{"compound": "monoclinic CoRu5Sn6", "space_group": "#12", "system": "+2.4% (001) biaxial strain, out-of-plane dimension fixed", "method": "CHGNet 0.3.0 (machine-learned potential)", "E_strained − E_unstrained [meV/atom]": 17.53, "mean in-plane stress σ∥ (positive = tensile) [GPa]": 5.435}
{"compound": "CHN5O3", "space_group": "Cc", "system": "-2.4% uniaxial strain along [001]", "method": "rVV10", "E_strained − E_unstrained [meV/atom]": 0.312, "longitudinal stress in uniaxial tension (+) or compression (−) [GPa]": -0.378}
{"compound": "monoclinic SrLaAgSe3", "space_group": "#12", "system": "+1.5% (010) biaxial strain, out-of-plane dimension fixed", "method": "DFT-PBEsol", "E_strained − E_unstrained [meV/atom]": 3.796, "mean in-plane stress σ∥ (positive = tensile) [GPa]": 1.479}
{"compound": "V2Cr3", "space_group": "I4/mmm", "system": "-3% biaxial strain in the (001) plane, other dimensions held", "method": "PET-OMat-S (machine-learned potential)", "E_strained − E_unstrained [meV/atom]": 38.42, "mean in-plane stress σ∥ (positive = tensile) [GPa]": -18.25}
{"compound": "tetragonal Co5AlCu", "space_group": "#107", "system": "+1.6% (001) biaxial strain, out-of-plane dimension fixed", "method": "EAM (force field)", "remark": "doubtful: it relaxed to a cell whose proportions differ from the given one's by over 8%", "E_strained − E_unstrained [meV/atom]": 4.499, "mean in-plane stress σ∥ (positive = tensile) [GPa]": 3.686}
{"compound": "tetragonal Ir3Pt2Al5", "space_group": "#123", "system": "+2% (001) biaxial strain", "method": "OFR2", "remark": "doubtful", "E_strained − E_unstrained [meV/atom]": 5.951}
{"compound": "cubic Pt7Cu", "space_group": "#225", "system": "+3% (001) biaxial strain", "method": "PET-OMat-S (machine-learned potential)", "E_strained − E_unstrained [meV/atom]": 12.13, "mean in-plane stress σ∥ (positive = tensile) [GPa]": 4.013}
{"compound": "orthorhombic ordered Ga0.25Al0.75P0.5As0.5", "space_group": "#38", "system": "-2.4% (010) biaxial strain, out-of-plane dimension fixed", "method": "DFT-PBEsol", "E_strained − E_unstrained [meV/atom]": 15.47, "mean in-plane stress σ∥ (positive = tensile) [GPa]": -5.023}